* As5Te7I (Cm): r2SCAN+D4 formation energy from the elements 0.00 eV/atom
* Ba(IO<sub>3</sub>)(NO<sub>3</sub>) (Cm, #8): r2SCAN+rVV10 formation energy from the elements -1.13 eV/atom
* PaSc<sub>3</sub>Cd<sub>4</sub> (Im-3m, #229): r2SCAN formation energy from the elements -0.07 eV/atom
* Ta2Pt2GaAl (P-4m2): HSE06 formation energy from the elements -0.79 eV/atom
* AgMgAuO4 (Imma): r2SCAN formation energy from the elements -0.85 eV/atom
* WMo<sub>2</sub>Te<sub>6</sub> (P-6m2, #187): optB88-vdW formation energy from the elements -0.14 eV/atom
* LaPdAs (P6<sub>3</sub>/mmc, #194): r2SCAN formation energy from the elements -1.40 eV/atom
* Li<sub>4</sub>TcRhSi<sub>2</sub> (R3m, #160): r2SCAN formation energy from the elements -0.45 eV/atom